{"compound": "Cu3GaTe4", "space_group": "Pmn21", "method": "r2SCAN+rVV10", "formation energy [eV/atom]": -0.18}
{"compound": "CsBe2SbBr8", "space_group": "R-3", "method": "r2SCAN+rVV10", "calculated least direct gap [eV]": 3.04, "calculated band gap with spin-orbit coupling [eV]": 2.67}
{"compound": "ScMgTi", "space_group": "P4/nmm", "method": "r2SCAN meta-GGA", "states at the Fermi level [per eV per atom]": 0.77}
{"compound": "Na2Cu2UTe4", "space_group": "C2/m", "method": "r2SCAN+rVV10", "magnetic moment [μB/atom]": 0.00}
{"compound": "Ca2Ni5Zn5", "space_group": "Pmmm", "method": "r2SCAN meta-GGA", "nearest neighbours (Ni–Zn) [Å]": 2.44, "nearest neighbours (Zn–Zn) [Å]": 2.52, "nearest neighbours (Ca–Zn) [Å]": 2.85}
{"compound": "ScTa2Ga4", "space_group": "I4/mmm", "method": "r2SCAN meta-GGA", "calculated band gap with spin-orbit coupling [eV]": 0.00}
{"compound": "Pb2(C2O4)Br2", "space_group": "C2/m", "method": "r2SCAN+rVV10", "hole mass (along b) [m_e]": 0.65, "hole mass (at 3° from a) [m_e]": 1.1, "hole mass (at 3° from the normal to the ab plane) [m_e]": 4.3}
{"compound": "HfZrCSb", "space_group": "P-6m2", "method": "r2SCAN meta-GGA", "field gradient Vzz (Hf) [×10²¹ V/m²]": 6.99, "field gradient's asymmetry (Hf)": 0.00, "quadrupole coupling size (Hf) [MHz]": 570, "highest NQR line (Hf) [MHz]": 122, "field gradient Vzz (Zr) [×10²¹ V/m²]": 2.22, "field gradient's asymmetry (Zr)": 0.00}
{"compound": "Sr3GaN3", "space_group": "Pnma", "method": "r2SCAN meta-GGA", "nearest neighbours (Ga–N) [Å]": 1.96, "nearest neighbours (Sr–N) [Å]": 2.50}
{"compound": "Ca2NiCu2", "space_group": "Immm", "method": "r2SCAN meta-GGA", "shear modulus [GPa]": 25.2, "Young's modulus [GPa]": 66.5, "Poisson ratio": 0.32, "density [g/cm³]": 4.62, "hydrostatic bulk modulus [GPa]": 59.9, "universal anisotropy index": 1.1}
{"compound": "SrIrB", "space_group": "Cmce", "method": "r2SCAN meta-GGA", "plasma frequency [eV]": 2.50, "rms Fermi velocity [×10⁵ m/s]": 4.17, "resistivity times mean free path [×10⁻¹⁶ Ω m²]": 36.9, "lowest plasma frequency [eV]": 1.29, "highest plasma frequency [eV]": 2.94, "resistivity times mean free path along best axis [×10⁻¹⁶ Ω m²]": 27.9}
{"compound": "TaCoNiRh", "space_group": "Pmmm", "method": "r2SCAN meta-GGA", "field gradient Vzz (Rh) [×10²¹ V/m²]": -5.20, "field gradient's asymmetry (Rh)": 0.59}
{"compound": "Ag3Ga(PO4)2", "space_group": "C2/m", "method": "r2SCAN meta-GGA", "mean Bader basin volume (Ag) [Å³]": 17.6, "mean Bader basin volume (Ga) [Å³]": 6.7, "mean Bader basin volume (P) [Å³]": 2.7, "mean Bader basin volume (O) [Å³]": 12.5}
{"compound": "Na2BrF8", "space_group": "C2/m", "method": "r2SCAN meta-GGA", "field gradient Vzz (Na) [×10²¹ V/m²]": -1.12, "field gradient's asymmetry (Na)": 0.16, "quadrupole coupling size (Na) [MHz]": 2.81, "highest NQR line (Na) [MHz]": 1.41, "field gradient Vzz (Br) [×10²¹ V/m²]": 1.22, "field gradient's asymmetry (Br)": 0.28}
{"compound": "Sr2Mg6Ge3", "space_group": "P-62m", "method": "r2SCAN meta-GGA", "unscreened plasma energy of free electrons [eV]": 2.41, "least unscreened plasma energy over polarisations [eV]": 1.81, "lowest plasmon [eV]": 12.20, "sunlight absorbed by an opaque piece [%]": 51, "daylight through a 10 nm film [%]": 22, "width of hyperbolic range [eV]": 0.00}
{"compound": "P3TeO9", "space_group": "Cc", "method": "HSE06 hybrid DFT", "sizes of the largest moments within atomic spheres (Te) [μB]": 0.19}
{"compound": "Ca2PoI2", "space_group": "P-3m1", "method": "r2SCAN+rVV10", "calculated least direct gap [eV]": 3.34, "calculated band gap with spin-orbit coupling [eV]": 1.93}
{"compound": "LaMg5Rh2", "space_group": "Immm", "method": "r2SCAN meta-GGA", "volume [Å³/atom]": 21.2}
{"compound": "Sr3ZnAl3", "space_group": "C2/m", "method": "r2SCAN meta-GGA", "mean Bader basin volume (Sr) [Å³]": 22.9, "mean Bader basin volume (Zn) [Å³]": 29.5, "mean Bader basin volume (Al) [Å³]": 35.6}
{"compound": "Mn5B6", "space_group": "Cmmm", "method": "r2SCAN meta-GGA", "magnetisation [T]": 1.46, "spin polarisation at Fermi level [%]": 23}
{"compound": "grattarolaite (Fe3O3(PO4))", "space_group": "R3m", "method": "r2SCAN+U", "electron density of states mass [m_e]": 21, "effective density of conduction states at 300 K [per cm³]": 2.5e+21, "distance to the next conduction band of its spin [eV]": 0.00, "hole mass [m_e]": 2.6, "hole density of states mass [m_e]": 5.2, "effective density of valence states at 300 K [per cm³]": 2.9e+20}
{"compound": "TaNiRhCu", "space_group": "I-4m2", "method": "r2SCAN meta-GGA", "wavelength (dip in reflectance) [nm]": 410, "reflectance (dip in reflectance) [%]": 49}
{"compound": "CaZrSi6O15·2H2O", "space_group": "C2/m", "method": "r2SCAN meta-GGA", "field gradient Vzz (Ca) [×10²¹ V/m²]": 2.17, "field gradient's asymmetry (Ca)": 0.32, "quadrupole coupling size (Ca) [MHz]": 2.14, "highest NQR line (Ca) [MHz]": 0.453, "field gradient Vzz (Zr) [×10²¹ V/m²]": -8.80, "field gradient's asymmetry (Zr)": 0.77}
{"compound": "SrUVO6", "space_group": "P312", "method": "r2SCAN+U shifted to the HSE06 gap", "refractive index at 589 nm (across c)": 2.29, "refractive index at 589 nm (along c)": 1.97}
{"compound": "Li3Rh3GeO8", "space_group": "R-3m", "method": "r2SCAN shifted to the HSE06 gap", "refractive index at 589 nm (across c)": 2.43, "refractive index at 589 nm (along c)": 2.10}
{"compound": "Y2SiCl2", "space_group": "R-3m", "method": "r2SCAN+rVV10", "electron effective mass [m_e]": 0.31}
{"compound": "SrTb2S4", "space_group": "Pnma", "method": "r2SCAN meta-GGA", "mean Bader basin volume (Sr) [Å³]": 19.0, "mean Bader basin volume (Tb) [Å³]": 16.2, "mean Bader basin volume (S) [Å³]": 30.6}
{"compound": "YHfTiIr2", "space_group": "I-4m2", "method": "r2SCAN meta-GGA", "interband ε2 (0.5 eV)": 64, "interband ε2 (0.75 eV)": 31, "interband ε2 (1 eV)": 20, "interband ε2 (1.25 eV)": 22, "interband ε2 (1.5 eV)": 23, "interband ε2 (2 eV)": 17}
{"compound": "Mn2PdTe4", "space_group": "C2/m", "method": "r2SCAN meta-GGA", "calculated band gap [eV]": 0.00}
{"compound": "Ti3Mn3Ge2Si", "space_group": "P-62m", "method": "r2SCAN meta-GGA", "volume [Å³/atom]": 14.8}
{"compound": "La12Cr5C15", "space_group": "P-62m", "method": "r2SCAN meta-GGA", "formation energy [eV/atom]": -0.27}
{"compound": "Pt5AuSi", "space_group": "P4/mmm", "method": "r2SCAN meta-GGA", "resistivity times mean free path along worst axis [×10⁻¹⁶ Ω m²]": 10.1}